First-principles data

Q: What does r2SCAN+rVV10 give for palladium tantalum niobium selenide (PdTaNbSe$_6$) in Cm ((001) biaxial strain, ε = +0.75%)?
A: The longest Ta–X distance (X = first-shell neighbor) is 2.729 Å and the relative change in the (001) interplanar spacing is -0.236 %.

Q: What does r2SCAN give for a nanosheet of zirconium diselenide (at the lattice parameters of SnSe$_2$)?
A: The conduction band minimum below the vacuum level is 5.10 eV.

Task: estimate the PBE result for Mg$_2$TiSiO$_6$ in R3 (P = 3 GPa) (remark: without LO-TO splitting).
Answer: top zone-centre optical mode 716 cm⁻¹

Task: estimate the PBEsol result for cubic LaAlO3 in Pm-3m (remark: doubtful: it includes the strain energy of another functional's geometry).
Answer: formation enthalpy -3.41 eV atom⁻¹
Measurements on LaAlO3 (perovskite, R-3c) find a formation enthalpy of -1801.6 kJ/mol, or -3.7345 eV/atom (298 K).

Task: estimate the PET-OMat-S (machine-learned potential) result for B3Al3N4P2 in Cm.
Answer: V/N 10.9 Å3/atom

Task: estimate the rev-vdW-DF2 result for ordered W$_{0.5}$Mo$_{0.5}$Te$_2$ in Cm ((100) biaxial strain, ε = -1%).
Answer: V/N 25.5 Å3/atom

Q: What does revPBE give for β-silicon carbide (P = 7.5 GPa)?
A: The calculated electronic band gap is 1.35 eV.
When SiC (β, sphalerite, F-43m) at ambient pressure is measured, the band gap is 2.3 eV (298 K).

Q: What does PET-MAD-S 1.6 (machine-learned potential) give for ordered Zr$_{0.75}$Ti$_{0.25}$N in P4/mmm?
A: The V/N is 11.6 Å3/atom.

Q: What does PBE give for titanium indium nitride (TiInN$_2$) in C2/m (ε = +1% along [010], all other strain components zero)?
A: The average nearest-neighbor distance ⟨d$_{NN}$⟩ is 2.158 Å, the minimum first-shell coordination distance d$_{min}$ of In is 2.228 Å and the longest In–X distance (X = first-shell neighbor) is 2.399 Å.

Q: What does SCAN give for tetragonal CeRu2Si2 in I4/mmm ([100] axis strained uniaxially by -3%) (remark: doubtful)?
A: The electronic DOS in a window of about ±0.2 eV centered on the Fermi energy is 0.820 states/eV per atom and the spin polarization near the Fermi level is 36.43 %.

Task: estimate the PBE result for LuNiAu12 in Fm-3c.
Answer: calculated band gap on the k-point mesh, which may exceed the true gap (0 if below 0.1 eV) 0.00 eV

Task: estimate the PBE result for Hg3SeTe2 in Imm2.
Answer: calculated electronic band gap 0.00 eV